First-principles data

PBEsol predicts that Sn2Se3 (R-3c) has a unit-cell parameter a of 6.978 Å, a c-axis length of 19.49 Å, a ρ of 5.751 g/cm^3, a mean nearest-neighbor separation of 2.778 Å and a closest atom–atom distance of 2.778 Å.